Computed values

monoclinic ZrReS<sub>4</sub> (C2/m, monoclinic), atomically thin sheet, 2 ML by BEEF-vdW (remark: doubtful: the cells may differ in a second way, such as a distortion that only some of them made, so their differences needn't come from the stated change) -> theoretical band gap 0.00 eV
orthorhombic GaB<sub>2</sub>As<sub>2</sub>Sb (Imm2, orthorhombic) by LDA -> density of states within about 0.2 eV of the Fermi level 0.097 states/eV per atom